tetragonal Ti₂W (space group No. 139), (001) biaxial strain, ε = +3%; DFT-r2SCAN; density of states within about 0.2 eV of the Fermi level: 1.704 states/eV per atom; mean Fermi velocity: 2.571 10⁵ m/s; energy relative to the unstrained cell: 15.07 meV/atom; mean in-plane stress, positive in tension: 3.912 GPa